Calculated properties

Q: What does HSE06 on r²SCAN+rVV10 geometries give for the 180° domain wall on the (100) plane in tetragonal PbTiO3 (at +1% biaxial strain across the polar axis) (remark: not checked against measurements)?
A: The calculated Eg (of a single domain, on the supercell's k-mesh) is 2.90 eV, the calculated Eg (with the walls, on the supercell's k-mesh) is 2.98 eV, the valence band maximum referenced to the monodomain VBM is -0.05 eV and the conduction band minimum relative to that of a single domain is 0.03 eV.

Q: What does LDA give for zinc blende GaN co-doped with 4.17% Li and 8.33% Zr on the cation sites (stress-free, one quasi-random Ga42Zr4Li2N48 cell) (remark: the same calculation in HSE06 missed its lab check)?
A: The calculated Eg (counting any defect levels) is 1.41 eV.